Calculated properties

GeC₃ (P4̄m2, No. 115)
functional: PBEsol
remark: doubtful: the cell and its end members may not have kept one structure
mixing enthalpy (reference states: C and Ge, both in space group Fd3̄m): 860.6 meV atom⁻¹

Ge5C3 (P-43m)
functional: WC
remark: doubtful: it includes the strain energy of another functional's geometry
mixing enthalpy (reference states: C and Ge, both in space group Fd3̄m): 605.8 meV atom⁻¹

GeC₇ (P4̄3m, No. 215)
functional: LAK
remark: doubtful: it includes the strain energy of another functional's geometry
mixing enthalpy (reference states: C and Ge, both in space group Fd3̄m): 738.7 meV atom⁻¹

zinc-blende GeC (F-43m)
functional: PBE
mixing enthalpy (reference states: C and Ge, both in space group Fd3̄m): 373.2 meV atom⁻¹